First-principles data

DFT-r2SCAN predicts that fluorine diffusing interstitially in tetragonal NbAl3 (space group I4/mmm) (highest-energy transition state of (001) in-plane migration, F neighboring 2 Al) has a shortest F-Al distance of 1.75 Å, a distance of F from the nearest ideal Al site of 1.36 Å and a length of F's hop of 1.10 Å.
DFT-r2SCAN predicts that fluorine diffusing interstitially in tetragonal TiAlN2 (space group I41/amd) (at rest F takes a site of N and pushes that atom out, at the highest saddle for diffusion in three dimensions, F next to 1 Al and 1 Ti and 2 N) has a shortest F-Al distance of 1.62 Å, a shortest F-Ti distance of 1.92 Å, a shortest F-N distance of 2.02 Å, a distance of F from the nearest ideal Al site of 1.08 Å and a length of F's hop of 2.15 Å.
DFT-r2SCAN predicts that the point defect F_i in cubic Al (space group Fm-3m) (lowest-energy site, F coordinated by 4 Al) has a shortest F-Al distance of 2.01 Å and a distance of F from the nearest ideal Al site of 1.72 Å.